PBE0-D3(BJ)/SMD//B3LYP-D4 gives the H3PO4-promoted aqueous-phase hydrolysis of the Si-O linkage in the Si(OH)2F-OSi(OH)3 cluster representing SiO2 (3 added explicit waters, c(etchant) = 1 mol/L, associative path instead of the lowest path located) (remark: this method missed its lab check) a ΔG‡(25 °C, largest rise from reactants or any earlier minimum) of 53.4 kJ mol⁻¹.
LC-ωPBE-D3(BJ)/SMD//B3LYP-D4 gives the aqueous cleavage of the Si-H bond of Si(BH3⁻)(SiH3)(OH)-H (a cluster model of silicon with boron) by HF2⁻ (3 further explicit waters, etchant at 1 mol/L, direct path with no adduct) (remark: this method missed its lab check; continuum solvation is poor at so high a charge) a ΔG‡(25 °C, largest rise from reactants or any earlier minimum) of 102.6 kJ mol⁻¹ and a log10 of the reaction rate per bond in 1/s from the Eyring equation at 25 °C with 1 M etchant of -5.2.